Compound  Case  Theory  Remark  Result
non-crystalline La2Si2O7  reaction Si-O + H2 → Si-H + H-O of one molecule with one Si-O bond, no molecule present, typical Si–O site, d = 1.61 Å, attacked Si coordinated by 4 O, leaving O by 1 Si and 2 La making 100° and 143° with the bond  r2SCAN+rVV10  a learned potential made the glass  q_Bader(attacked Si) 3.22 e; QTAIM charge of the leaving O atom -1.53 e
Si40O40N18C10H14 model of amorphous SiOCN with 11 at.% hydrogen  reaction Si-O + H2S → Si-SH + H-O of one molecule with one Si-O bond, at one 1.66 Å bond picked as typical, with the attacked Si bonded to 2 O, 1 N and 1 C, and the leaving O to 2 Si at an angle of 120° to the bond, at the transition state  r2SCAN+rVV10  the glass is a bond-switching model; the attacked bond doesn't fully break  q_Bader(attacked Si) 2.92 e; QTAIM charge of the leaving O atom -1.56 e; Bader charge of the molecule-derived S -0.48 e; net atomic charge of the transferred H from Bader analysis 0.63 e